[HSE06 ΔSCF on r²SCAN geometries] m-O2Zr, N-Al pair (N_{O}–Al_{Zr}), charge +2, on the O site with 3 Zr at 2.05 to 2.16 Å, atom: Zr with 6 O at 2.03 to 2.25 Å and 1 N at 2.45 Å, 2.2 Å from the defect (remark: such values missed their lab check, which had only other elements): Zr 3d BE shift vs. pristine crystal = 0.33 eV
[r²SCAN ΔSCF] HfZrO4 (Pc), F on O's site next to N on O's site, polar orthorhombic phase, Hf and Zr in alternate (001) planes, charge -2, on the O site with 2 Zr at 2.04 to 2.16 Å and 1 Hf at 2.13 Å and the O site with 2 Hf at 2.12 to 2.24 Å and 2 Zr at 2.15 to 2.26 Å, atom: Zr with 5 O at 2.11 to 2.29 Å, 1 N at 2.13 Å and 1 F at 2.23 Å, 2.1 Å from the defect (remark: such values missed their lab check, which had only other elements): Zr 3d BE shift vs. pristine crystal = -1.69 eV, Zr 3d BE shift due to initial-state effects, relative to the perfect lattice = -0.77 eV, final-state contribution to the Zr 3d core-level shift relative to the perfect crystal = -0.92 eV